- Ca₂MgPt₂ (space group Immm, #71), (101) surface plane, Mg-terminated, with Ca beneath: r2SCAN electron work function 3.31 eV
- LaCoGe₂ (space group Cmcm, #63), (131) surface plane, Co-terminated, with Ge beneath: r2SCAN specific surface energy 1.08 J m-2
- gurimite (barium orthovanadate), point defect La_Ba, on the 6c site with fractional coordinates (0, 0, 0.21): r2SCAN with HSE06 band edges (remark: further charges may be stable) ZPL for capture of a valence-band hole (initial charge state 0) 4.20 eV, lattice relaxation energy for hole capture by the 0 charge state 1.25 eV, average phonon energy for hole capture in charge state 0 68 meV, Huang–Rhys factor S (lower bound, hole capture, q = 0) 18.3, classical activation energy for non-radiative capture of a hole by the defect with charge 0 1.75 eV, peak photon energy emitted if hole capture by the 0 charge state is radiative 2.95 eV
- Sc₀.₅Mn₀.₅B₂ (space group P6/mmm, #191), configurationally random alloy: r2SCAN average first-neighbour Sc–B interatomic distance 2.45 Å, average first-neighbour Mn–B interatomic distance 2.42 Å
- KSrF₃ (space group Pmmn, #59), point defect V_F, on the 2b lattice site at 0.25, 0.75, 0.09: r2SCAN with HSE06 band edges (remark: By its imaginary polar vibration the perfect crystal would distort at 0 K, and these numbers are for the undistorted form) ZPL for capture of a valence-band hole (initial charge state 0) 6.87 eV, lattice relaxation energy for hole capture by the 0 charge state 1.54 eV, average phonon energy for hole capture in charge state 0 27 meV, Huang–Rhys factor S (lower bound, hole capture, q = 0) 56.4, classical activation energy for non-radiative capture of a hole by the defect with charge 0 4.63 eV, peak photon energy emitted if hole capture by the 0 charge state is radiative 5.33 eV
- BaYAgSe₃ (space group Cmcm, #63), point defect V_Ba: r2SCAN+rVV10 with HSE06 band edges (remark: further charges may be stable) no. of unpaired e⁻ (charge -1) 1, no. of unpaired e⁻ (charge -2) 0.00
- SiSeS (space group P21/c), Fe on Si's site, in the growth that favours it most: r2SCAN+rVV10 with HSE06 band edges formation energy ΔE_f with the Fermi level at the center of the bandgap 0.80 eV
- ZrCuSi (space group Pnma, #62), (101) surface plane, Zr₂Si-terminated, with Cu beneath: r2SCAN isotropic surface stress f (tensile positive) 1.1 N/m
- gallium nitride, Be_Ga-In_Ga pair: HSE06 pair binding energy (Fermi energy at the valence band edge, energy released on pairing) 0.09 eV, pair binding energy (Fermi energy at mid-gap, energy released on pairing) 0.07 eV, pair binding energy (Fermi energy at the conduction band edge, energy released on pairing) 0.07 eV, pair binding energy (neutral pair from neutral constituents, energy released on pairing) 0.09 eV
- BaIr₂In₉ (space group P6/mmm, #191), (112̄0) surface plane, terminated by 2 In, with 2 In and BaIr₂In₃ beneath and, on the other side, terminated by 2 In, with BaIr₂In₃ beneath: r2SCAN average surface formation energy 0.88 J m-2, tensile surface stress averaged over both faces and all in-plane directions 0.9 N/m
- SrHf4(AsO4)6 (space group R-3), (01-12) surface, ending in As over O: r2SCAN specific surface energy 1.46 J m-2
- NiIr₂ (space group Immm, #71), (011) surface plane, terminated by a half-occupied layer of Ni, with Ir beneath: r2SCAN electron work function 5.02 eV
- Al₂Si₂O₇ (space group C2/c, #15), point defect Mg_Al, at the defect's most favorable μ limit: r2SCAN with HSE06 band edges (remark: further charges may be stable) formation energy ΔE_f with the Fermi level at the center of the bandgap 0.04 eV
- perovskite calcium stannate, point defect V_Sn: r2SCAN with HSE06 band edges no. of unpaired e⁻ (charge -3) 1, no. of unpaired e⁻ (charge -4) 0.00
- zinc oxide, Ga_Zn-Sn_Zn pair: r2SCAN pair binding energy ((Ga_Zn–Sn_Zn) (q = +3) from Ga_Zn (q = +1) + Sn_Zn (q = +2), energy released on pairing) -0.82 eV
- Ba2VSe4 (space group P21/m), (10-1) surface, ending in Ba over Se: r2SCAN+rVV10 electron work function 3.23 eV